Simulation summary

HSE06 predicts that a (100) film of Ag4Zn5 (about 8 Å thick ({110} on the underlying cubic axes), with Au for the outermost Ag) has a WF of 4.2 eV.
MACE-MPA-0 (machine-learned potential) gives K2RbAuBr2 (Imm2) a bulk elastic modulus of 13 GPa.
HSE06 gives Au3AgCu2 (P4/mmm) a calculated bandgap energy of 0.0 eV.
r2SCAN+D3(BJ)-ATM gives the (10-10) facet of Cs5CuAs2 (R-3m) (5.3 Å thick) a WF of 1.5 eV.
SG4 predicts that neutral V_B (site 3 of 5) in InB5N4As2 (Cm) (36-atom supercell, elemental reference states) (remark: doubtful: it includes the strain energy of another functional's geometry) has a formation energy E_f of -0.7 eV.
PBEsol predicts that the (110) facet of CoPt3 (P4/mmm) (5.8 Å thick) has a WF of 5.5 eV.
r2SCAN predicts that the (010) surface of CdZnO2 (Cmc21) (12.6 Å film) has a VBM depth below vacuum of 5.5 eV.
r2SCAN gives the (001) facet of Ca2MnN3 (P-1) (5.8 Å thick) a maximum local spin moment of 0.762 μB.
HSE06 gives neutral Zr_i in Zr3Ge (P1) (Zr-rich limit, 32-atom supercell) (remark: doubtful: it includes the strain energy of another functional's geometry) a formation energy E_f of 3.3 eV.
HSE06 gives the (001) facet of AgAu3Sn (C2/c) (9.7 Å thick) a calculated bandgap energy of 0.0 eV.
r2SCAN gives Y2MnFe3Ge4 (C222) a magnetic moment of 1.0 μB per atom.
LDA predicts that Si substituting for Ga (site 1 of 4) in Mg2Ga9Al (P4/mmm) (1 in 18) has a DOS within ~0.4 eV of EF of 0.380 states/eV per atom.
r2SCAN gives Ta2Co2Al (P4/mbm) a DOS within ~0.2 eV of EF of 0.574 states/eV per atom.
PBEsol predicts that TaNb2W8 (C2/m) has a ΘD (elastic) of 361.1 K.
HSE06 gives InBiO2 (R-3m) a DOS within ~0.2 eV of EF of 0.119 states/eV per atom.
HISS gives the (110) facet of Nb2MoCo (Fm-3m) (8.8 Å thick) (remark: doubtful: it includes the strain energy of another functional's geometry) a specific surface energy of 2.7 J/m².
LDA predicts that B5N4P (I-4m2) (remark: doubtful: it includes the strain energy of another functional's geometry) has a formation energy per atom of -1.0 eV/atom.
LDA gives Ba3Mg3Au6ZnCd2 (C2) a DOS within ~0.4 eV of EF of 0.465 states/eV per atom.
HSE12s gives neutral V_In in Rh2PtIn (I4/mmm) (32-atom supercell) a DOS within ~0.4 eV of EF of 0.799 states/eV per atom.
PBEsol predicts that the (101) facet of ScW (P4/nmm) (11.8 Å thick) has a specific surface energy of 2.2 J/m².
r2SCAN gives P_Hg in stannite Cu2HgGeS4 (I-42m) (1 out of 4) a cell length a of 5.551 Å, a c of 10.34 Å, a mean dopant–neighbour distance over the 4 closest atoms of 2.590 Å and a ΔV/V (per-atom volumes) of 0.073 %.
r2SCAN predicts that MnHg7S8 (Fmm2) (close pair) has a minimum Mn–Mn separation of 4.115 Å.
r2SCAN gives Au2CuAlTe4 (I-42m) a cell length a of 6.016 Å and a c of 12.63 Å.
HSE06 gives the (110) facet of Sr5MgIn4 (P4/mmm) (8.6 Å thick) a WF of 3.2 eV.
rev-vdW-DF2 predicts that Cl_Te in 1T-silicon ditelluride (1 out of 18) has a ΔE_sub of -1.3 eV.
SOGGA11-X gives CrAuSe4 (P2/m) a calculated maximum gap around the Fermi energy of 2.235 eV, a calculated HOMO-LUMO energy gap ΔEHL of 2.235 eV and a maximum local spin moment of 3.165 μB.
optPBE-vdW gives Se substituting for Mg in Mg2C (Fm-3m) (1 in 32) a calculated maximum gap around the Fermi energy of 0.625 eV and a calculated HOMO-LUMO energy gap ΔEHL of 0.625 eV.
WC predicts that Mn_Ca in scheelite-type calcium wolframate (1 out of 8) has a net spin magnetisation per cell of 5 μB and a maximum local spin moment of 4.656 μB.
PET-OMAD-S (machine-learned potential) predicts that Ti_Nb in Nb2Ge (I4/mcm) (1 out of 16) has a ΔE_sub of -0.3 eV.
r2SCAN+rVV10 gives Pb_S (site 3 of 3) in titanium trisulphide (TiS3) (P2_1/m) (1 out of 24) a net spin magnetisation per cell of 1.99 μB and a maximum local spin moment of 0.418 μB.
r2SCAN gives Hf3WC4 (C2/m) a formation energy per atom of -0.9 eV/atom.
WC predicts that the (10-10) facet of CoMoP2 (P6_3/mmc) (14.2 Å thick) (remark: doubtful: it includes the strain energy of another functional's geometry) has a specific surface energy of 2.3 J/m².